First-principles data

## Rh (Fm-3m), in biaxial tension in (100), equal strains in the plane, free along its normal
r²SCAN results
remark: run without spin, though a magnetic state lies lower at the highest stress
relative volume change at 0.8% biaxial strain: 0.9 %
relative volume change at 2% biaxial strain: 2.2 %
relative volume change at 4% biaxial strain: 4.4 %
relative volume change at 6% biaxial strain: 6.4 %